With DFT-PBEsol, we obtain for a neutral Au-on-Sc antisite defect (Au_Sc) in MgScAu2Si2 (space group P-6m2, no. 187) (24-atom cell, chemical potentials of the pure elements) a formation energy of 3.27 eV.